Simulation summary

[DD-PBE0 on HSE06 geometries] ferroelectric orthorhombic HfO2, complex of a C-for-O substitution and a Ti-for-Hf substitution, charge +1, spin 1/2, on the O site with 3 Hf at a mean 2.10 Å, about C1 symmetry, nucleus: O with 2 Hf at 2.03 to 2.08 Å and 1 Ti at 2.17 Å, 2.78 Å from the atom with the most spin (remark: this charge is never the stable one; the electron may be partly the host's own): ¹⁷O hyperfine coupling (A_xx + A_yy + A_zz)/3 = -7.17 MHz, anisotropic ¹⁷O hyperfine coupling constant b (A∥ = a + 2b) = -3.41 MHz, e²qQ/h for ¹⁷O = -1.80 MHz, Voronoi atomic spin population ρ = 0.023 electrons
[hybrid DFT (HSE06)] monoclinic Ga2O3, complex of a C-for-O substitution and a Mg-for-Ga substitution, charge +2, spin 1/2, on the O site with 3 Ga at a mean 1.91 Å and the Ga site with 6 O at a mean 2.00 Å, about C1 symmetry, nucleus: O with 1 C at 1.40 Å and 2 Ga at 1.95 to 2.05 Å, 1.4 Å from the atom with the most spin: ¹⁷O hyperfine coupling (A_xx + A_yy + A_zz)/3 = -24.5 MHz, anisotropic ¹⁷O hyperfine coupling constant b (A∥ = a + 2b) = -17.0 MHz, e²qQ/h for ¹⁷O = 8.34 MHz, asymmetry parameter η = 0.74, Voronoi atomic spin population ρ = 0.094 electrons, integrated s spin density inside the atomic PAW sphere = 0.003 electrons
[hybrid DFT (HSE06)] sapphire (Al2O3), complex of a Ga-for-Al substitution and a vacancy on the Al sublattice, charge 0, spin 3/2, about C1 symmetry, nucleus: O with 3 Al at 1.86 to 1.93 Å, 3.28 Å from the atom with the most spin (remark: a state with opposed spins is lower; the ground state is unsure): ¹⁷O hyperfine coupling (A_xx + A_yy + A_zz)/3 = -16.1 MHz, anisotropic ¹⁷O hyperfine coupling constant b (A∥ = a + 2b) = -40.4 MHz, e²qQ/h for ¹⁷O = -13.0 MHz, asymmetry parameter η = 0.22, Voronoi atomic spin population ρ = 0.777 electrons, integrated s spin density inside the atomic PAW sphere = 0.012 electrons
[PBEsol on HSE06 geometries] monoclinic ZrO2 (P21/c, monoclinic), complex of a N-for-O substitution and a Sc-for-Zr substitution, charge +1, spin 1/2, on the O site with 3 Zr at a mean 2.09 Å, about C1 symmetry, nucleus: O with 1 N at 1.38 Å, 1 Sc at 2.27 Å and 2 Zr at 2.28 Å, 1.38 Å from the atom with the most spin: ¹⁷O hyperfine coupling (A_xx + A_yy + A_zz)/3 = -5.40 MHz, anisotropic ¹⁷O hyperfine coupling constant b (A∥ = a + 2b) = -23.1 MHz, e²qQ/h for ¹⁷O = -10.6 MHz, Voronoi atomic spin population ρ = 0.136 electrons